DFT-HSE06 gives CuGaOS (P21/c) a calculated least direct gap of 1.50 eV. DFT-HSE06 gives MoB2O6 (C2) a calculated least direct gap of 5.82 eV, a calculated band gap with spin-orbit coupling of 5.82 eV, a density of 2.37 g/cm³ and an energy above competing phases of 52 meV/atom. DFT-HSE06 gives Ga2AsTe (#164) a calculated least direct gap of 1.37 eV and a calculated band gap with spin-orbit coupling of 0.84 eV. DFT-HSE06 gives wurtzite silicon carbide a calculated least direct gap of 5.06 eV. In the lab, SiC (cubic, F-43m) shows a smallest direct gap of 6.0 eV (300 K).